Simulation summary

With DFT-r2SCAN, we obtain for a Ga atom (with a share of the trapped electrons; neighbours O at 1.90, 1.90 and 1.93 Å; nearest metal Ga at 2.44 Å; 1.62 Å from the defect) at an O vacancy (charge 0; the missing O was bonded to 2 Ga and 1 Zn; nearest metals Ga at 1.5 Å, Ga at 1.6 Å, Zn at 1.9 Å, Zn at 3.1 Å and Ga at 3.7 Å) in a-InGaZnO4 at a low density of 5.24 g/cm³ (remark: not checked against measurements; a learned potential made the glass; with the core hole its sign may differ) an initial-state gallium 1s core-electron binding energy minus its mean value in the film without defects of 0.54 eV and a Ga 1s binding energy shift without final-state effects, relative to the same atom in the absence of the defect of 0.04 eV.